Computed values

(2×2) phase of fcc-site O on Ir(111) at 1/4 ML coverage, C atom (bonded to F and 2 C, and to Ir of the surface; one of 2 alike) of intact adsorbed hexafluorobutadiene, coverage 0.98 × 10¹⁴ cm⁻² by r2SCAN ΔSCF on r2SCAN+rVV10 geometries (remark: not checked against measurements; at best metastable, as a reacted form is lower; a bond of the surface opens) -> core-level C 1s binding-energy shift (relative to C bonded to 2 C and F in gaseous C4F6, after adding the adsorbate-free surface's work function) -2.22 eV, initial-state part of the C 1s shift (relative to C bonded to 2 C and F in gaseous C4F6, after adding the adsorbate-free surface's work function) 0.94 eV, final-state (screening) part of the C 1s shift (relative to C bonded to 2 C and F in gaseous C4F6, after adding the adsorbate-free surface's work function) -3.16 eV
amorphous Ga-Zn mixed oxide with a molar Ga-to-Zn ratio of 1:1, 90 O atoms, quenched sample no. 1, free of defects by LAK on r2SCAN geometries (remark: such values missed their lab check; a learned potential made the glass) -> overall mean magnitude of the ¹⁷O NMR quadrupolar coupling C_Q 3.97 MHz, mean absolute ¹⁷O quadrupolar coupling constant C_Q over the 55 sites coordinated by 3 metal atoms 4.74 MHz, mean absolute ¹⁷O quadrupolar coupling constant C_Q over the 33 sites coordinated by 4 metal atoms 2.66 MHz
WC (space group P-6m2), Ru on C's site, rich limits set by the pure elements or spontaneous vacancies, ignoring other compounds by DFT (r2SCAN) (remark: not checked against measurements) -> heat of solution of bulk ruthenium at the W-rich limit 7.37 eV, heat of solution of bulk ruthenium at the C-rich limit 7.83 eV
gaseous Hf(NEtMe)3, name: tris(ethylmethylamido)hafnium by ωB97M-V//ωB97X-D3(BJ) -> positive-ion energy change on relaxing from the neutral's geometry (ion undergoes rearrangement) -0.51 eV
bare Cu(111) surface, surface Cu atom (bonded to 9 Cu, and to F of the adsorbate; 0.1 Å above the adsorbate-free surface's top heavy atom; one of 2 alike) beside intact adsorbed AlF3, coverage 1.14 × 10¹⁴ cm⁻² by r2SCAN on r2SCAN+rVV10 geometries -> Cu Bader charge (ground state) 0.10 e, q_Bader(Cu) with the core hole (hole charge included) 0.60 e
diamond cubic Si, substitutional Sc (Sc_Si), q = -1, without phonon-carrier scattering by r2SCAN + T-matrix and Boltzmann transport (remark: this method missed its lab check on dopants that give free carriers; rough, as it's largely extrapolated to long waves; its structure depends on the supercell's size) -> κ_L at room temperature with 1 × 10²¹ defects/cm³ 22.8 W m-1 K-1
bare RuAl(110) surface, C atom (in CH3; bonded to 3 H, and to 2 Ru of the surface) of reacted GaMe3 (split into CH3Ga (on Ru), CH3 (on Ru) and CH3 (on Al and Ru)), coverage 1.00 × 10¹⁴ cm⁻² by r2SCAN+rVV10 (remark: other products may be lower) -> shortest C–H bond length 1.09 Å, maximum C–H bond length 1.18 Å, smallest r(C–Ru) to a substrate atom 2.21 Å, maximum C–Ru bond distance to the substrate 2.35 Å, z coordinate relative to the highest non-hydrogen atom of the slab without adsorbate 1.9 Å
rutile TiO2, (100) film strained 50% of the way to the lattice of WO2, space group C2, the ideal rutile cell's axes by DFT (PBEsol) (remark: not checked against measurements) -> lattice parameter a 4.567 Å, unit-cell edge length b 4.742 Å, unit-cell dimension c 2.854 Å, volume per f.u. 30.90 Å3
iPr-dad adsorbed on Ni-terminated δ-Ni2Si(100) (axes b < a < c), iPr-dad: 1,4-diisopropyl-1,4-diazabutadiene by r2SCAN+rVV10//rev-vdW-DF2 (remark: the same calculation in rev-vdW-DF2 missed its lab check) -> adsorption energy (negative values indicate binding) -3.12 eV, energy of formation from CH₄(g), NH₃(g) and H₂(g) 6.28 eV
amorphous InGaZnO4 of low density (4.75 g/cm³), O atom (bonded to 2 In and 2 Zn; 3.48 Å from the defect) at an O vacancy (charge +2; the missing O was bonded to 3 In and 1 Ga; nearest metals In at 2.0 Å, Ga at 2.2 Å, In at 2.4 Å, In at 2.8 Å and Zn at 3.5 Å) by LAK on r2SCAN geometries (remark: such values missed their lab check; a learned potential made the glass) -> ¹⁷O QCC (C_Q) 3.04 MHz
wurtzite AlN alloyed with Sc at 16.7% of cation sites, with Sc filling contiguous (0001) planes in turn, Al₄₀Sc₈N₄₈ supercell, zero stress by DFT (r2SCAN) -> lattice parameter a 3.172 Å, cell length c 5.065 Å
the aqueous cleavage of the Si-O bond of SiF3-OSi(OSiH3)3 (a cluster model of SiO2) by acid hydrolysis with H3O⁺, 3 further explicit waters, etchant at 1 mol/L, associative path by PBE0-D3(BJ)/SMD//B3LYP-D4 (remark: this method missed its lab check; probably too high, as the hydronium must stay beside the bond) -> free energy of the Si–O bond-breaking transition state TS4 relative to the isolated reactants at 25 °C 67.9 kJ/mol, Gibbs free energy of the product complex relative to the separated reactants at 25 °C 47.9 kJ/mol
the aqueous cleavage of the Ge-Si bond of Ge(SiH3)(OH)2-SiH3 (a cluster model of SiGe) by water (helped by ethylenediamine), 3 further explicit waters, etchant at 1 mol/L, associative path by r2SCAN-D4/SMD//B3LYP-D4 (remark: this method missed its lab check; in ωB97M-V/SMD it lies below a neighboring minimum, so is no barrier from that side) -> ΔG‡(TS1) vs. separated reactants (Ge–O formation + H transfer, 25 °C) 27.5 kJ/mol
Ti substituting for Al at the Σ3 (111)[11̄0] symmetric tilt grain boundary in RhAl with the CsCl structure, one impurity atom per 0.61 nm² by RPBE (remark: not checked against measurements) -> solute binding energy at the most stable site relative to a substitutional site in bulk RhAl, negative if bound -0.17 eV
interstitial H near the interface of pseudomorphic Si₀.₇₅Ge₀.₂₅ on Si(001), 6.8 Å from interface 1 into the Si, q = +1: bonded to 2 Si, q = -1: bonded to 1 Si by hybrid DFT (HSE06) (remark: one site in one model; a metastable level; this method missed its lab check) -> Fermi energy relative to the Si VBM at which charge states 0 and -1 are equally stable 0.64 eV, E_c − E(0/-1), Si 0.49 eV
calcium-doped Hf₀.₅Zr₀.₅O₂ in the polar Pca2_1 phase, Ca on 6.25% of cation sites with compensating V_O on 3.12% of O sites, (111) layer biaxially strained by -2%, one Hf₁₅Zr₁₅Ca₂O₆₂ quasirandom cell, no configurational averaging by r2SCAN+rVV10 -> average Z*_Born(Ca) 2.56 e, average Z*_Born(Hf) 5.18 e, average Z*_Born(Zr) 5.27 e, average Z*_Born(O) -2.61 e
C diffusion along the Σ5(310)[001] STGB in fcc Rh by RPBE (remark: the same calculation in r2SCAN missed its lab check) -> segregation energy referenced to the solute's lowest-energy site in bulk Rh (negative values favor segregation) -0.70 eV
amorphous HfO₂ surface bearing 6.7 OH groups per nm², B2H6 adsorbed, lateral cell area: 1.19 nm² by r2SCAN+rVV10 (remark: one patch of a glass that a learned potential made) -> d(H_ads–Hf_surf), shortest 2.84 Å, net Bader charge of the adsorbed molecule -0.01 e
In-Ga-Zn oxide (amorphous, 1:3:2 metal atomic ratio), O atom (neighbours Ga at 1.81 Å (which has 4 O), Ga at 1.82 Å (3 O), In at 2.20 Å (6 O); 2.49 Å from the defect) at an O vacancy (charge +1; the missing O was bonded to 1 In and 2 Ga; nearest metals Ga at 1.8 Å, Ga at 1.9 Å, In at 2.7 Å, Zn at 3.4 Å and In at 3.5 Å) by LAK on r2SCAN geometries (remark: a learned potential made the glass; this form is never the stable one in HSE06) -> s-orbital spin population in the atom's PAW sphere 0.005 electrons, p contribution to the atom's net spin in its projector augmented-wave (PAW) sphere 0.058 electrons
gas-phase protolysis Rh(C2H4)2Cp + HCOOH → Rh(C2H4)2(HCOO) + CpH by PW6B95-D3(BJ)//ωB97X-D3(BJ) (remark: the same calculation in ωB97M-V missed its lab check on transition metals' reaction enthalpies) -> enthalpy change from reactants to products at 298 K 81.8 kJ/mol
BBB/NiSi(111) with mixed Ni/Si termination by rev-vdW-DF2 (remark: the surface itself rearranges) -> minimum adsorbate–surface B–Si distance 1.99 Å, minimum adsorbate–surface B–Ni distance 2.00 Å, d_max(B-B) within the adsorbate 1.66 Å
bare TiN(100) surface, reaction MoCp2H2 → MoH2(C5H5)* + C5H5* (MoCp2H2 = bis(cyclopentadienyl)dihydridomolybdenum) at a full inhibitor layer of aniline (bound by aniline → C6H6N* + ½ H2; 4.5 per nm²), lateral cell area: 1.78 nm² by rev-vdW-DF2//r2SCAN+rVV10 (remark: not checked against measurements; from a constrained structure, not a true saddle; the inhibitors move aside, over an unknown barrier) -> ΔE‡ relative to the separated reactants 4.21 eV, ΔE‡ shift of the TS level by the inhibitor (inhibited − uninhibited, best site on each) 5.89 eV
In-Ga-Zn oxide (amorphous, 2:1:2 metal atomic ratio), O atom (neighbours Zn at 1.87 Å (which has 4 O), Zn at 1.91 Å (4 O), In at 2.03 Å (5 O); 3.4 Å from the defect) at an O vacancy holding one H (charge -1; as H on metal; the missing O was bonded to 2 In and 2 Zn; nearest metals Zn at 2.0 Å, In at 2.1 Å, In at 2.3 Å, Zn at 2.4 Å and Ga at 2.7 Å) by DFT (r2SCAN) (remark: such values missed their lab check; a learned potential made the glass; it may ionize in a larger cell; metals trap two of the electrons, and in HSE06 such forms are almost never as stable as charge +1) -> ¹⁷O QCC (C_Q) 3.95 MHz, electric-field-gradient (EFG) asymmetry η 0.57
InH(NH₂)⁻ + NH₂ channel of dissociative attachment to InH(NH₂)₂ in the gas phase by B2GP-PLYP-D3(BJ)//ωB97X-D3(BJ) (remark: not checked against measurements; a structure keeps a stray imaginary mode) -> thermodynamic energy threshold E_thr at 0 K 1.64 eV